Computed values

r²SCAN gives a C<sub>i</sub>-C<sub>Si</sub> pair in 4H-SiC (4H polytype, charge +1, Cs symmetry, local vibrational mode: the 4th highest of 7) (remark: may lie within the host's longitudinal optical band) a harmonic vibrational frequency of 991 cm^-1 and an ω<sub>harm</sub> (both defect ¹²C → ¹³C) of 981 cm^-1.